DFT results

| compound | space group | system | method | remark | energy of formation [eV] |
|---|---|---|---|---|---|
| GaAl3N4 | Cm | neutral Li interstitial, 32-atom cell, from the pure elements | DFT-PBE | - | 3.25 |
| MgZnO2 | R3m | neutral interstitial Li atom (Li_i), biaxially strained by +3% in the (0001) plane ({111} in cubic notation), cell of 28 atoms, elemental reference states | SevenNet-l3i5 (machine-learned potential) | - | -0.47 |
| Cs3RbBr2I2 | R-3m | neutral I vacancy (VI), 32-atom supercell, elemental reference states | DFT (LDA) | - | 4.86 |
| MoSeTe | - | neutral Te vacancy (VTe) (site 2 of 2) in a sheet, 36-atom supercell, elemental reference states | PET-OMAD-S (machine-learned potential) | - | 1.85 |
| HfZrC2 | R-3m | neutral Hf vacancy (VHf), 28-atom supercell, elemental reference states | MACE-MPA-0 (machine-learned potential) | - | 8.17 |
| InGa2Al2As5 | Cm | neutral As vacancy (VAs) (next to 1 Ga and 3 In), 30-atom supercell, elemental reference states | PBE+D3(BJ) | doubtful: it includes the strain energy of another functional's geometry | 1.49 |
| half-Heusler GdPtBi | - | neutral interstitial O atom (O_i), 24-atom supercell, elemental reference states | DFT-r2SCAN | - | -1.70 |
| Cd3S2Se | P3m1 | neutral Cd self-interstitial (Cd_i), 36-atom supercell, elemental reference states | PET-OMAD-S (machine-learned potential) | - | 1.90 |
| WP (tungsten phosphide) | I41md | neutral W vacancy (VW), 36-atom cell, W-rich growth conditions | DFT-PBEsol | - | 0.39 |
| zinc silicate phase II | - | neutral interstitial Cu atom (Cu_i), 28-atom supercell, elemental reference states | DFT-PBE | - | 3.88 |
| In3GaN4 | P3m1 | neutral In vacancy (VIn) (site 2 of 3), 32-atom supercell, elemental reference states | DFT-PBEsol | doubtful: it includes the strain energy of another functional's geometry | 6.32 |
| Ga6P5As | P3m1 | neutral P vacancy (VP) (site 2 of 5), 36-atom supercell, elemental reference states | DFT (LDA) | doubtful: it includes the strain energy of another functional's geometry | 3.60 |